DFT results

Cu4MnS7Si2 (space group C2, monoclinic) by r2SCAN and PBEsol+U -> maximum polar LO phonon wavenumber 551 1/cm
Cu2O4Sc (space group I4_1/a, tetragonal) by r2SCAN and PBEsol+U -> maximum polar LO phonon wavenumber 644 1/cm
AgCdCuSiTe4 (space group I-4, tetragonal) by r2SCAN and r2SCAN+rVV10 -> maximum polar LO phonon wavenumber 357 1/cm
YMoB4 (space group Pbam) by DFT-r2SCAN -> maximum polar LO phonon wavenumber 830 1/cm
CuLa3O2S3 (space group Pnma, orthorhombic) by DFT-r2SCAN -> maximum polar LO phonon wavenumber 498 1/cm
FHo4Na5O16Si4 (space group I-4, tetragonal) by DFT-r2SCAN -> maximum polar LO phonon wavenumber 1040 1/cm
MgZn4Se5 (space group P3m1) by DFT-r2SCAN -> maximum polar LO phonon wavenumber 341 1/cm
GeSe2Sn (space group Pmc2_1, orthorhombic) by r2SCAN and r2SCAN+rVV10 -> maximum polar LO phonon wavenumber 222 1/cm
GaAl7N8 (space group Cm) by DFT-r2SCAN -> maximum polar LO phonon wavenumber 904 1/cm
InLa5Se8 (space group I-4, tetragonal) by r2SCAN and r2SCAN+rVV10 -> maximum polar LO phonon wavenumber 207 1/cm
double perovskite NdO6SbSr2 by DFT-r2SCAN -> maximum polar LO phonon wavenumber 693 1/cm
O5SrTeZn (space group C2/c, monoclinic) by DFT-r2SCAN -> maximum polar LO phonon wavenumber 781 1/cm